Calculated properties

Bi2Sb3AsSe2Te7, sheet by DFT (PBE) -> mixing enthalpy ΔH_mix with respect to Bi2Sb4Se2Te7 and Bi2As4Se2Te7 in the same 2D structure 5.595 meV/atom
Bi2SbAs3Se2Te7, sheet by DFT (PBE) -> mixing enthalpy ΔH_mix with respect to Bi2Sb4Se2Te7 and Bi2As4Se2Te7 in the same 2D structure -1.041 meV/atom